We ran r2SCAN-D4//ωB97X-D3(BJ) on the insertion GeCl4(g) + SiCl2(g) → GeCl3SiCl3(g) (remark: the same calculation in ωB97M-V missed its lab check on activation energies) and found that its activation enthalpy at 298 K (from separated reactants, singlet path) is 13.3 kJ/mol. We ran r2SCAN-D4//PBE0-D3(BJ) on the gas-phase reaction YMe3 + NH3 → YMe2(NH2) + CH4 (remark: not checked against measurements; the reactants first form a complex; the barrier from the reactants' complex may be much higher) and found that its activation enthalpy at 298 K (one step, from separated reactants) is -75.3 kJ/mol.